Simulation summary

With PBEsol, we obtain for rhombohedral InSbTe2 (R-3m) a formation energy of -0.17 eV/atom.
With HSE06, we obtain for La substituting for Y in YAlO3 (Pnma) (1 in 8) a calculated max. energy gap near E_F of 7.157 eV and a calculated HOMO-LUMO gap of 7.157 eV.